Computed values

amorphous In-Ga-Zn oxide (In:Ga:Zn = 2:1:3), O atom (bonded to 1 In and 2 Zn; 2.72 Å from the defect) at an O vacancy (charge +2; the missing O was bonded to 2 Ga and 2 Zn; nearest metals Ga at 1.9 Å, Zn at 2.4 Å, Ga at 2.4 Å, Zn at 2.5 Å and Zn at 3.6 Å); r²SCAN (remark: not checked against measurements; a learned potential made the glass; includes a lasting rearrangement of the glass; without the cell's charged background, about 0.2 eV higher per unit of positive charge; with the core hole its sign may differ); O 1s binding energy shift in the initial-state approximation, relative to the O mean in the pristine film: -0.42 eV; initial-state oxygen 1s core-electron binding energy minus that of the same atom without the defect: 0.26 eV
amorphous oxide of Ga and Zn in the atomic ratio 1:5, O atom (bonded to 4 Zn; 3.38 Å from the defect) at an O vacancy (charge 0; the missing O was bonded to 1 Ga and 2 Zn; nearest metals Ga at 1.5 Å, Zn at 1.5 Å, Zn at 1.8 Å, Ga at 3.1 Å and Zn at 3.2 Å); r²SCAN (remark: not checked against measurements; a learned potential made the glass; with the core hole its sign may differ); O 1s binding energy shift in the initial-state approximation, relative to the O mean in the pristine film: -0.54 eV; initial-state oxygen 1s core-electron binding energy minus that of the same atom without the defect: 0.03 eV
amorphous In-Zn oxide (In:Zn = 2:1), O atom (bonded to 4 In; 3.12 Å from the defect) at an O vacancy (charge 0; the missing O was bonded to 3 In and 1 Zn; nearest metals In at 1.2 Å, In at 2.2 Å, In at 2.4 Å, Zn at 2.6 Å and In at 3.6 Å); r²SCAN (remark: not checked against measurements; a learned potential made the glass; it may ionize in a larger cell; with the core hole its sign may differ); O 1s binding energy shift in the initial-state approximation, relative to the O mean in the pristine film: -0.14 eV; initial-state oxygen 1s core-electron binding energy minus that of the same atom without the defect: 0.08 eV
amorphous In-Ga-Zn oxide (In:Ga:Zn = 2:3:1), O atom (bonded to 3 In and 1 Ga; 2.73 Å from the defect) at interstitial H (charge +1; as a hydroxyl; nearest metals In at 2.5 Å, In at 2.6 Å, In at 2.8 Å, In at 2.9 Å and Ga at 3.1 Å); r²SCAN (remark: not checked against measurements; a learned potential made the glass; without the cell's charged background, about 0.2 eV higher per unit of positive charge; with the core hole its sign may differ); O 1s binding energy shift in the initial-state approximation, relative to the O mean in the pristine film: -0.18 eV; initial-state oxygen 1s core-electron binding energy minus that of the same atom without the defect: 0.07 eV
amorphous oxide of In and Zn in the atomic ratio 1:2, O atom (bonded to 4 Zn; 3.81 Å from the defect) at interstitial H (charge -1; as a hydroxyl; nearest metals Zn at 2.2 Å, In at 2.5 Å, Zn at 2.5 Å, Zn at 2.6 Å and Zn at 2.7 Å); r²SCAN (remark: not checked against measurements; a learned potential made the glass; it may ionize in a larger cell; metals trap two of the electrons, and in HSE06 such forms are almost never as stable as charge +1; includes a lasting rearrangement of the glass; without the cell's charged background, about 0.2 eV higher per unit of positive charge; with the core hole its sign may differ); O 1s binding energy shift in the initial-state approximation, relative to the O mean in the pristine film: 0.40 eV; initial-state oxygen 1s core-electron binding energy minus that of the same atom without the defect: 0.22 eV
amorphous In-Ga-Zn oxide (In:Ga:Zn = 10:1:1), O atom (bonded to 2 In and 1 Zn; to 3 In and 1 Zn without the defect; 3.06 Å from the defect) at an O vacancy with one H 2.5 Å away (charge -1; as H on metal; the missing O was bonded to 3 In and 1 Ga; the metals nearest to the vacant site are Ga at 1.6 Å, In at 2.1 Å, In at 2.2 Å, In at 2.4 Å and In at 3.6 Å); r²SCAN (remark: not checked against measurements; a learned potential made the glass; the structure isn't a minimum in HSE06; metals trap two of the electrons, and in HSE06 such forms are almost never as stable as charge +1; without the cell's charged background, about 0.2 eV higher per unit of positive charge; with the core hole its sign may differ); O 1s binding energy shift in the initial-state approximation, relative to the O mean in the pristine film: -0.59 eV; initial-state oxygen 1s core-electron binding energy minus that of the same atom without the defect: -0.19 eV
amorphous multicomponent oxide with In, Ga and Zn cations in a mole ratio of 1:4:1, O atom (bonded to 2 Ga and 1 Zn; to 2 Ga and 2 Zn without the defect; 2.71 Å from the defect) at an O vacancy holding two H (charge 0; as two H on metals; the missing O was bonded to 1 In, 1 Ga and 2 Zn; nearest metals Zn at 1.9 Å, Zn at 2.0 Å, In at 2.2 Å, Ga at 2.3 Å and Ga at 3.6 Å); r²SCAN (remark: not checked against measurements; a learned potential made the glass; includes a lasting rearrangement of the glass; with the core hole its sign may differ); O 1s binding energy shift in the initial-state approximation, relative to the O mean in the pristine film: 0.25 eV; initial-state oxygen 1s core-electron binding energy minus that of the same atom without the defect: -0.17 eV
amorphous In-Ga-Zn oxide (In:Ga:Zn = 1:1:2), O atom (bonded to 2 Ga and 2 Zn; 3.91 Å from the defect) at an O vacancy with one H 3.1 Å away (charge -1; as H on metal; the missing O was bonded to 2 Ga and 1 Zn; the metals nearest to the vacant site are In at 1.8 Å, Zn at 2.1 Å, Ga at 2.7 Å, In at 3.0 Å and Ga at 3.1 Å); r²SCAN (remark: not checked against measurements; a learned potential made the glass; it may ionize in a larger cell; metals trap two of the electrons, and in HSE06 such forms are almost never as stable as charge +1; without the cell's charged background, about 0.2 eV higher per unit of positive charge; with the core hole its sign may differ); O 1s binding energy shift in the initial-state approximation, relative to the O mean in the pristine film: 1.28 eV; initial-state oxygen 1s core-electron binding energy minus that of the same atom without the defect: -0.08 eV